compound	symmetry	system	method	result	experimental value
tetragonal Mn3Al	I4/mmm, #139	-	r²SCAN	shear modulus of elasticity 71 GPa; Young's modulus E 173 GPa	-
Hf3MoO9	P-1	-	r²SCAN	volume per atom 12 Å³/atom	-
tetragonal HfTiAl2	I4/mmm, #139	-	r²SCAN	v_F (rms) 4.16 10⁵ m/s; unscreened plasma frequency along a 4.19 eV; Drude plasma frequency for E ∥ b 4.19 eV; plasma frequency for light polarized along c 4.10 eV	-
cubic Co2AlSi3	Pn-3m, #224	-	r²SCAN	current spin polarization P (majority minus minority) 0.00 %; ħω_p (minimum over directions) 4.19 eV; maximum plasma frequency over all directions 4.19 eV; resistivity–MFP product 14.7 10⁻¹⁶ Ω m²; minimum ρλ over the transport axes 14.7 10⁻¹⁶ Ω m²; resistivity–mean free path product along the least favorable axis 14.7 10⁻¹⁶ Ω m²	-
Ni10Cu8O	P-3m1	(0001) surface, slab: large	learned potential, on a structure that it relaxed and DFT didn't	E_ads(O) from an ML potential on its own relaxed geometry without DFT relaxation 2.46 eV; adsorption energy of OH predicted by a machine-learned interatomic potential on its own optimized structure, with no DFT optimization 0.65 eV; MLIP-predicted ΔE_O* − ΔE_OH* on a structure relaxed with the MLIP only 1.80 eV	-
monoclinic ZrSn3O8	P2/m, #10	-	r²SCAN	equilibrium crystal shape (ECS) elongation 1.2; flatness of the minimum-surface-energy crystal shape 1.12; fraction of the Wulff shape covered by the predominant {hkl} family 22 %; weighted surface energy γ̄ (Wulff shape) 1.46 J/m^2; formation energy of a 5 nm nanoparticle -2.172 eV per atom; Wadell sphericity of the Wulff polyhedron 0.93	-
RuOsS4	P21/c	-	rev-vdW-DF2	volume per atom 15 Å³/atom	-
HfW7	Im-3m	-	r²SCAN	net magnetization 0.0 μB per atom	-
Pa2Ni9P	Pmmm	interstitial He	r²SCAN	He binding energy (one added atom) -2.01 eV; volume change on inserting one He atom 5.1 Å3; M_tot(host cell + one He atom) − M_tot(host cell) 0.00 μ_B	-
triclinic Lu15AlTi8O40	P1, #1	-	r²SCANh	volume per atom 14 Å³/atom	-
Li2SrRuSi	P4/nmm	-	r²SCAN	volume per atom 23 Å³/atom	-
β′-As2Te3	P21/m	-	r²SCAN+D4	formation enthalpy 0.0 eV per atom	As2Te3 (C2/m): formation enthalpy = -9 kcal/mol (298 K)
orthorhombic TaB(001) slab	Pnma, #62	-	r²SCAN	vacuum work function 3.7 eV	TaB (Cmcm): work function = 2.9 eV
ZrIr	Pm-3m	-	r²SCAN	net magnetization 0.0 μB per atom	-
tetragonal Ta3Ge	I-4, #82	-	r²SCAN	calculated density 14.82 g/cm^3; E_hull (compound itself excluded from the hull) 19 meV atom⁻¹; cohesive energy E_c 7.20 eV per atom; N(E_F) 0.62 per eV per atom	density = 14.83 g/cm³ (Fe3P type, X-ray density, X-ray powder diffraction)
AuMo2N3	P-6m2	-	r²SCAN	net magnetization 0.0 μB per atom	-